Calculated properties

crystal  space group  case  functional  remark  vertical emission energy if radiative (hole capture at charge -3) [eV]
monoclinic HfO2  P21/c  Re on Hf's site, net spin 1 μB at charge -2 and 0 μB at charge -3, in a metastable form at charge -2  HISS  one charge is never the lowest (negative U); the host also self-traps holes; such values missed their lab check  4.69